compound, system, method, remark, result
a bilayer of WSSe (Se-W-S from the bottom) on WSSe (S-W-Se from the bottom) in AbA BcB stacking, "under a vertical pressure of 8 GPa, sites lettered from the bottom, anions in capitals", optB86b-vdW, not checked against measurements, calculated band gap 1.13 eV
gas-phase protolysis Rh(acac)(cod) + HN(CH3)2 → Rh(N(CH3)2)(cod) + Hacac, "Hacac: acetylacetone (enol), acac: acetylacetonate, cod: 1,5-cyclooctadiene", collision-limit rate theory on PW6B95-D3(BJ)//ωB97X-D3(BJ), "the same calculation in ωB97M-V missed its lab check on rates; no saddle was found, and the real rate may be far lower", log10 of an upper limit on the rate constant (cm³ molecule⁻¹ s⁻¹) at 100 °C in the high-pressure limit -29.8; log10 of an upper limit on the rate constant (cm³ molecule⁻¹ s⁻¹) at 200 °C in the high-pressure limit -25.1; log10 of an upper limit on the rate constant (cm³ molecule⁻¹ s⁻¹) at 300 °C in the high-pressure limit -22.1; log10 of an upper limit on the rate constant (cm³ molecule⁻¹ s⁻¹) at 400 °C in the high-pressure limit -20.0